DFT results

We ran revTPSS on hcp Tm (remark: 4f moments left out) and found that its spin moment of Tm is 0.00 μB. When it is measured, the ordered moment is 7 μB (hexagonal, for Tm, neutron diffraction).